DFT results

compound  space group  system  theory  min. optical phonon freq. at Γ (imag. as negative) [1/cm]
ordered GaP₀.₆Sb₀.₄  R3m, no. 160  ε_biax = +2% in the (112̄0) plane  DFT-PBEsol  37.83
aluminum phosphate (AlPO₄)  F4̄3m, no. 216  at the lattice parameters of AlVO₄  hybrid DFT (HSE06)  191.2